Computed values

ScCoN (P4/nmm) / r2SCAN / ρ_calc 5.59 g/cc / crystal binding energy relative to isolated atoms 5.74 eV atom⁻¹ / density of states at the Fermi level 0.417 per eV per atom
LaCsTe₄ (P4/nbm) / r2SCAN+rVV10 / ρ_calc 5.53 g/cc / energy above the lowest-energy combination of other phases -3 meV per atom / crystal binding energy relative to isolated atoms 3.72 eV atom⁻¹
LaPaO4 (I41/amd) / r2SCAN / ρ_calc 8.56 g/cc / energy above the lowest-energy combination of other phases 35 meV per atom / crystal binding energy relative to isolated atoms 7.54 eV atom⁻¹
ScOCl (Pmmn) / r2SCAN+rVV10 / ρ_calc 2.90 g/cc / crystal binding energy relative to isolated atoms 6.12 eV atom⁻¹
SnGaRbTe₄ (P4/nbm) / r2SCAN+rVV10 / ρ_calc 4.88 g/cc / energy above the lowest-energy combination of other phases 6 meV per atom / crystal binding energy relative to isolated atoms 3.04 eV atom⁻¹
Mn₆LuGe₆ (P6/mmm) / r2SCAN / ρ_calc 8.37 g/cc / energy above the lowest-energy combination of other phases 2 meV per atom / crystal binding energy relative to isolated atoms 3.90 eV atom⁻¹ / density of states at the Fermi level 0.24 per eV per atom
Sr2AuAs (Fm-3m) / PBE / ρ_calc 6.62 g/cc / crystal binding energy relative to isolated atoms 3.28 eV atom⁻¹
Mn₃Na₅F₁₂ (P1̄) / r2SCAN+U / ρ_calc 3.36 g/cc / energy above the lowest-energy combination of other phases 2 meV per atom